DFT results

We ran TPSS on ordered Mg₀.₅Zn₀.₅O in Cm (under uniaxial strain of -2.4% in the [010] direction) and found that its CBM effective mass is 0.26 mₑ.
We ran DFT-r2SCAN on GaAl₂AsSb₂ in Imm2 and found that its CBM effective mass is 0.17 mₑ.
We ran DFT-PBE on GeSi₂ in Cm (remark: doubtful) and found that its CBM effective mass is 0.29 mₑ.
We ran PBE+D3(BJ) on ordered MoS₁.₅Se₀.₅ in P-3m1 (applied [1-100]–[11-20] shear of +1.5%) (remark: doubtful) and found that its CBM effective mass is 0.70 mₑ.
We ran DFT-PBEsol on BaSrHfPbO6 in P42/mmc (remark: doubtful) and found that its CBM effective mass is 0.28 mₑ.
When spinel cadmium aluminum oxide (under uniaxial strain of +1.6% in the [001] direction) is calculated with DFT (LDA), the CBM effective mass is 0.31 mₑ.
We ran AM05+U on ordered Hf₀.₇₅Ti₀.₂₅O₂ in Cmmm and found that its CBM effective mass is 1.44 mₑ.
We ran PBE+D3(BJ) on In₂Ga₆TeSe₇ in P3m1 and found that its CBM effective mass is 0.08 mₑ.